compound & symmetry & case & functional & substitutional energy [eV] \\
\hline
orthorhombic ZrPtSi & Pnma & Si-site As, 1 out of 8 & PET-MAD-S 1.6 (machine-learned potential) & 0.41 \\